Formula & Symmetry & Functional & Total magnetic moment per atom [μB per atom] \\
\hline
Ga$_3$Ba$_3$Si & Imm2 & DFT-r2SCAN & 0.1 \\